{"compound": "PtAl2", "space_group": "Fm-3m", "system": "Mg migration by the vacancy mechanism, on Al's site, paired with a vacancy of Al", "method": "r²SCAN", "remark": "this method missed its lab check", "diffusion activation energy at constant vacancy concentration [eV]": 0.92}
{"compound": "hexagonal tantalum nitride", "space_group": "No. 189", "system": "zirconium diffusing by the vacancy mechanism, on Ta's site, paired with a vacancy of Ta", "method": "optB86b-vdW on r2SCAN geometries", "remark": "the same calculation in r2SCAN missed its lab check; may not be converged with the cell's size", "diffusion activation energy at constant vacancy concentration [eV]": 3.74}
{"compound": "hexagonal niobium diboride", "space_group": "No. 191", "system": "rhodium diffusing by the vacancy mechanism, on Nb's site, paired with a vacancy of Nb", "method": "r²SCAN", "remark": "this method missed its lab check; the ideal crystal is unstable in this method", "diffusion activation energy at constant vacancy concentration [eV]": 4.61}
{"compound": "tetragonal Ru2Al3", "space_group": "No. 139", "system": "gold diffusing by the vacancy mechanism, starting from Au on Al's site and a vacancy of Al, whose lowest pair has Au moved to Ru's site", "method": "r²SCAN", "remark": "this method missed its lab check; an upper bound", "diffusion activation energy at constant vacancy concentration [eV]": 0.82}
{"compound": "VN", "space_group": "P-6m2", "system": "Pd migration by the vacancy mechanism, on N's site, paired with a vacancy of N", "method": "RPBE on r2SCAN geometries", "remark": "the same calculation in r2SCAN missed its lab check; an upper bound", "diffusion activation energy at constant vacancy concentration [eV]": 2.12}
{"compound": "tetragonal Ti2CN", "space_group": "No. 141", "system": "vacancy-mediated zinc diffusion on the titanium sublattice, an ordered alloy", "method": "PBEsol on r2SCAN geometries", "remark": "the same calculation in r2SCAN missed its lab check", "diffusion activation energy at constant vacancy concentration [eV]": 4.03}
{"compound": "cubic hafnium carbide", "space_group": "No. 225", "system": "platinum diffusing by the vacancy mechanism, on C's site, paired with a vacancy of C", "method": "PBEsol on r2SCAN geometries", "remark": "the same calculation in r2SCAN missed its lab check", "diffusion activation energy at constant vacancy concentration [eV]": 3.64}
{"compound": "trigonal tantalum hemicarbide", "space_group": "No. 164", "system": "gold diffusing by the vacancy mechanism, on Ta's site, paired with a vacancy of Ta", "method": "PBEsol on r2SCAN geometries", "remark": "the same calculation in r2SCAN missed its lab check", "diffusion activation energy at constant vacancy concentration [eV]": 1.85}
{"compound": "cubic zirconium carbide", "space_group": "No. 225", "system": "bismuth diffusing by the vacancy mechanism, on Zr's site, paired with a vacancy of Zr", "method": "PBEsol on r2SCAN geometries", "remark": "the same calculation in r2SCAN missed its lab check; an upper bound; a lower path may be missing", "diffusion activation energy at constant vacancy concentration [eV]": 2.46}
{"compound": "hexagonal tantalum disilicide", "space_group": "No. 180", "system": "beryllium diffusing by the vacancy mechanism, on Si's site, paired with a vacancy of Si", "method": "RPBE on r2SCAN geometries", "remark": "the same calculation in r2SCAN missed its lab check", "diffusion activation energy at constant vacancy concentration [eV]": 0.94}
{"compound": "hexagonal molybdenum monocarbide", "space_group": "No. 187", "system": "zirconium diffusing by the vacancy mechanism, on Mo's site, paired with a vacancy of Mo", "method": "PBEsol on r2SCAN geometries", "remark": "the same calculation in r2SCAN missed its lab check", "diffusion activation energy at constant vacancy concentration [eV]": 2.66}
{"compound": "V2AlC", "space_group": "P63/mmc", "system": "La migration by the vacancy mechanism, on Al's site, paired with a vacancy of Al", "method": "PBEsol on r2SCAN geometries", "remark": "the same calculation in r2SCAN missed its lab check; may not be converged with the cell's size", "diffusion activation energy at constant vacancy concentration [eV]": -0.02}
{"compound": "cubic IrAl", "space_group": "No. 221", "system": "nickel diffusing by the vacancy mechanism, on Ir's site, paired with a vacancy of Ir", "method": "optB86b-vdW on r2SCAN geometries", "remark": "the same calculation in r2SCAN missed its lab check; may not be converged with the cell's size; an upper bound", "diffusion activation energy at constant vacancy concentration [eV]": 4.29}
{"compound": "hexagonal molybdenum phosphide", "space_group": "No. 187", "system": "niobium diffusing by the vacancy mechanism, on Mo's site, paired with a vacancy of Mo", "method": "r²SCAN", "remark": "this method missed its lab check; a structure wasn't relaxed in its final electronic state", "diffusion activation energy at constant vacancy concentration [eV]": 4.04}
{"compound": "TiB2", "space_group": "P6/mmm", "system": "Li migration by the vacancy mechanism, on Ti's site, paired with a vacancy of Ti", "method": "RPBE on r2SCAN geometries", "remark": "the same calculation in r2SCAN missed its lab check; may not be converged with the cell's size", "diffusion activation energy at constant vacancy concentration [eV]": 5.14}
{"compound": "tetragonal Nb4N3", "space_group": "No. 139", "system": "tantalum diffusing by the vacancy mechanism, on Nb's site, paired with a vacancy of Nb", "method": "RPBE on r2SCAN geometries", "remark": "the same calculation in r2SCAN missed its lab check", "diffusion activation energy at constant vacancy concentration [eV]": 3.24}